{"compound": "TaCrIr2", "space_group": "P4/mmm, #123", "system": "193Ir Mössbauer spectroscopy", "method": "r2SCAN meta-GGA", "isomer shift against Ir metal (Ir) [mm/s]": 0.94}